Compound	System	Method	Remark	Binding energy of the occupied level numbered 6 from the HOMO, degenerate sets counted once [eV]	Binding energy of the occupied level numbered 7 from the HOMO, degenerate sets counted once [eV]
gaseous SiI4	name: silicon tetraiodide	G0W0@ωB97X-D3(BJ)//ωB97X-D3(BJ)	not checked against measurements	21.5	22.8
gaseous SeH(SH)	name: hydrido(sulfanyl)selenium	G0W0@ωB97X-D3(BJ)//ωB97X-D3(BJ)	not checked against measurements	21.1	24.4